Calculated properties

According to HSEsol, GaY₂Ge₂ [C2/m] has a density of states within about 0.4 eV of the Fermi level of 0.378 states/eV per atom.
According to optPBE-vdW, a neutral Rh vacancy in HfRhNi2 [P4/mmm] (32-atom cell) has a density of states within about 0.4 eV of the Fermi level of 0.830 states/eV per atom, a spin polarisation near the Fermi level of -7.87 %, a net spin moment of the cell of 1.603 μB and a largest spin moment on one atom of 0.101 μB.
At the MS0 level, a neutral Sn vacancy in Sn₂RhHf₆ [P-62m] (calculated in a cell of 27 atoms) shows a density of states within about 0.4 eV of the Fermi level of 0.877 states/eV per atom.
According to BLYP, Zr substituting for Hf in ZnNiRhHf [I-4m2] (site fraction 1/8) has a density of states within about 0.4 eV of the Fermi level of 0.415 states/eV per atom.
According to r2SCAN meta-GGA, a neutral Sc vacancy (3-fold site) in BiSc₄As₂ [P2₁/m] (calculated in a cell of 28 atoms) has a density of states within about 0.4 eV of the Fermi level of 0.531 states/eV per atom.
At the GGA-PBEsol level, Al₃CuNiPt [P3m1] shows a density of states within about 0.4 eV of the Fermi level of 0.271 states/eV per atom.
At the rev-vdW-DF2 level, Ba substituting for Sr in Sn₂Zn₂CaSr [P3m1] (site fraction 1/4) shows a density of states within about 0.4 eV of the Fermi level of 0.205 states/eV per atom.
At the HSE06 hybrid DFT level, V₃C₂ [Cmcm] shows a density of states within about 0.4 eV of the Fermi level of 0.333 states/eV per atom.
According to AM05, a neutral Pt-on-Au antisite (next to 8 Au and 4 Pt) in PtAu3 [Pmmm] (32-atom cell) has a density of states within about 0.4 eV of the Fermi level of 0.479 states/eV per atom.
According to HISS, Sn substituting for Ni in Ni3Sn-type InNi₃ (site fraction 1/18) has a density of states within about 0.4 eV of the Fermi level of 0.277 states/eV per atom, a spin polarisation near the Fermi level of -11.06 % and a largest spin moment on one atom of 0.959 μB.
At the DFT-LDA level, Mg substituting for Zn in ZnCo₂ScGe₂ [P-3m1] (site fraction 1/6) shows a density of states within about 0.4 eV of the Fermi level of 0.666 states/eV per atom.
According to DFT-LDA, Co₃MnHf₂ [R-3m] has a density of states within about 0.4 eV of the Fermi level of 1.167 states/eV per atom, a spin polarisation near the Fermi level of 4.61 % and a largest spin moment on one atom of 1.679 μB.
According to GGA-PBEsol, N substituting for Te in Zr₅Te₄ [I4/m] (site fraction 1/12) has a density of states within about 0.4 eV of the Fermi level of 0.648 states/eV per atom.
According to mBEEF, InBa₅Si₂ [Fmmm] has a density of states within about 0.4 eV of the Fermi level of 0.794 states/eV per atom.
According to HSE06 hybrid DFT, NiCo₃Ir₄Zr₄Hf₄ [P-43m] (remark: not the ground state) has a density of states within about 0.4 eV of the Fermi level of 0.429 states/eV per atom, a spin polarisation near the Fermi level of 21.80 %, a largest spin moment on one atom of 1.911 μB and an energy of mixing from HfZrIrCo and HfZrIrNi in the F-43m structure of 1.671 meV/atom.
According to MS0, neutral Pt on the Pd site (site 3 of 5) in Bi₃Pd₁₂Pt [P4/mmm] (calculated in a cell of 32 atoms) has a density of states within about 0.4 eV of the Fermi level of 0.796 states/eV per atom.